DFT results

According to rev-vdW-DF2, the reaction Ir(MeCp)(cod)* → Ir(cod)* + (MeCp)* on Ir(111) precovered with 7.4 O per nm² (1.61 nm² cell, cod: 1,5-cyclooctadiene) (remark: DFT didn't follow the whole path) has a Ir-C distance in the transition state (breaking bond) of 2.17 Å, a magnitude of the transition state's imaginary frequency (rigid slab) of 45 cm-1, a net Bader charge on the adsorbate in the transition state of 0.70 e and a zero-point correction to the forward barrier of -0.04 eV.